Computed values

crystal, case, functional, remark, "log10 of the net rate per site in s⁻¹ at 150 °C, ignoring competing reactions", "log10 of the net rate per site in s⁻¹ at 250 °C, ignoring competing reactions", "log10 of the net rate per site in s⁻¹ at 350 °C, ignoring competing reactions"
a-SiO2 slab with 4.1 surface OH per nm², "reaction [C4H10O3P]* + Ru(chd)(CO)3 → [C4H10O3P]Ru(chd)(CO)2* + CO (Ru(chd)(CO)3 = tricarbonyl(1,3-cyclohexadiene)ruthenium) at a full inhibitor layer of butylphosphonic acid (bound by BuPO3H2 + OH* → PC4H10O3* + H2O; 3.4 per nm²), 1.45 nm² slab cell, gas phase at 10 Pa", transition-state theory on optB88-vdW//r²SCAN+rVV10, "not checked against measurements; from a constrained structure, not a true saddle; one patch of a glass that a learned potential made; the slab has a lower form; with estimated vibrations", -10.4, -8.5, -7.1